DFT results

PET-OMAD-S (machine-learned potential) predicts that Sc5RhCu4 [No. 123] (remark: without LO-TO splitting) has a highest zone-center phonon of 259 cm⁻¹.

PET-OMat-S (machine-learned potential) predicts that MgAgP [No. 129] has a lowest optical phonon at the zone centre (negative if imaginary) of 58.85 cm⁻¹.

r²SCANh predicts that CsSnBiBr6 [No. 163] has a theoretical band gap of 3.4 eV.

M08-HX gives C7H8S [No. 4] (+3.6% biaxial strain in the (010) plane, other dimensions held) a theoretical band gap of 6.8 eV.

PET-OMat-S (machine-learned potential) gives SrY4S5 [No. 166] a lowest optical phonon at the zone centre (negative if imaginary) of 70.55 cm⁻¹.

PBEsol gives Ca2Pt2Al [Immm] (-1.5% uniaxial strain along [001]) a theoretical band gap of 0.0 eV.

r²SCAN+rVV10 gives Y2NiZn [No. 11] (remark: doubtful: it includes the strain energy of another functional's geometry) a formation energy of -0.4 eV per atom.

PET-OMAD-S (machine-learned potential) predicts that Zn4Hg3Se3Te4 [No. 160] has an elastic constant C44 of 15.82 GPa, a Poisson's ratio (Hill average) of 0.341, a longitudinal speed of sound in a polycrystal of 3.222 km/s, a transverse speed of sound in a polycrystal of 1.583 km/s and an elastic Debye temperature of 173.8 K.